Calculated properties

| Crystal | Space group | Case | Theory | Remark | Result |
|---|---|---|---|---|---|
| orthorhombic CaPd3Si2 | Imm2 | As dopant on a Si site (site 2 of 2), 1 in 12 | PBEsol | - | mean density of states in a window of roughly ±0.4 eV centred on EF 0.376 states/eV per atom |
| cubic VRh3 | Pm-3m | La dopant on a vanadium site, 1 in 8 | HSE06 | - | substitution energy 0.87 eV |
| ScZr2N3 | P-3m1 | - | r2SCAN | - | a-axis length 3.223 angstrom; unit cell dimension c 7.887 angstrom; density 6.304 g cm⁻³; average distance from each atom to its closest neighbor 2.275 angstrom; minimum nearest-neighbour distance 2.270 angstrom |
| trigonal ZrTiSe2Te2 | P3m1 | neutral Te-site vacancy (next to 3 Zr), 24-atom cell, from the pure elements | PET-OMAD-S (machine-learned potential) | doubtful: it includes the strain energy of another functional's geometry | E_form 2.52 eV |
| tetragonal Ti2TaCo3 | P4/mmm | - | r2SCAN+rVV10 | - | mean density of states in a window of roughly ±0.2 eV centred on EF 0.868 states/eV per atom |
| tetragonal CaY2O2 | I4/mmm | (100) surface, 9.7 Å film | r2SCAN | - | workfunction 2.51 eV |
| BaCuBSe3 | C2/m | (001) surface, 14.1 Å film | SCAN+rVV10 | - | E_vac − E_CBM 3.28 eV |
| Zn4As7P | P1 | - | r2SCAN | - | mean separation ⟨d⟩ between arsenic and its 4 closest neighbors 2.437 angstrom |
| orthorhombic Ti2Co3Al | Cmmm | - | PBEsol | without LO-TO splitting | highest-frequency Γ mode without LO–TO splitting 355 cm⁻¹ |
| orthorhombic WHg2TlF6 | Immm | O dopant on a F site (site 1 of 2), 1 in 18 | r2SCAN+SOC | - | mean density of states in a window of roughly ±0.4 eV centred on EF 0.485 states/eV per atom |
| cubic WRh3 | Pm-3m | - | vdW-DF3-opt2 | doubtful: it includes the strain energy of another functional's geometry | heat of formation -0.24 eV atom⁻¹ |
| orthorhombic CaRhSn2 | Cmcm | (001) surface, 11.2 Å film | r2SCAN+SOC | - | mean density of states in a window of roughly ±0.2 eV centred on EF 0.467 states/eV per atom |